amorphous Ga-Zn oxide (Ga:Zn = 2:1), Ga atom (bonded to 4 O and 1 H; to 4 O without the defect; 2.13 Å from the defect) at interstitial H (charge -1; as H on metal; nearest metals Ga at 1.6 Å, Ga at 2.1 Å, Ga at 2.9 Å, Zn at 3.1 Å and Zn at 3.2 Å)
functional: LAK on r2SCAN geometries
remark: such values missed their lab check; a learned potential made the glass; usually not the lowest form at this charge; includes a lasting rearrangement of the glass
quadrupole coupling C_Q of ⁷¹Ga: -24.9 MHz

BF* → B* + F* on B-precovered Mo(110) (23.2 B atoms/nm²), slab cell with a surface area of 1.12 nm²
functional: RPBE//rev-vdW-DF2
remark: not checked against measurements
reaction energy (each species adsorbed separately): 0.01 eV

low-k organosilicate glass (SiCOH) with a 1:3 CH3:Si ratio (Si₃₀C₁₀O₅₅H₃₀ supercell), one NH3 molecule, transition-state structure in one cell's limiting constriction, whose centre lies 1.25 Å from the nearest atom of the undistorted network, shortest contact 2.10 Å from guest H to host O
functional: r2SCAN+rVV10
remark: the glass is a bond-switching model; a lower path may be missing
harmonic wavenumber of the guest with the glass held still (highest mode): 3590 cm-1
harmonic wavenumber of the guest with the glass held still (2nd highest mode): 3560 cm-1
harmonic wavenumber of the guest with the glass held still (3rd highest mode): 3440 cm-1
harmonic wavenumber of the guest with the glass held still (4th highest mode): 1650 cm-1
harmonic wavenumber of the guest with the glass held still (5th highest mode): 1620 cm-1
harmonic wavenumber of the guest with the glass held still (6th highest mode): 1060 cm-1

clean (111) surface of copper in comparison with amorphous SiO₂ bearing 4.1 OH per square nanometer, initial uptake of tetrakis(dimethylamido)zirconium after the inhibitor butanethiol (100 Pa; a layer with a one-molecule gap in each cell wherever it stays), precursor gas at 10 Pa
functional: transition-state theory on r2SCAN+rVV10 (no better than guessing on published processes)
remark: this method missed its lab check on sticking probabilities; first steps on ideal surfaces, not a film's selectivity; one patch of a glass that a learned potential made; the slab has a lower form; this approach missed its lab check on selectivity; uptake on SiO2 may be too high
log10 of the uptake rate on Cu(111) over that on SiO2 (150 °C): -33.8
log10 of the uptake rate on Cu(111) over that on SiO2 (250 °C): -28.9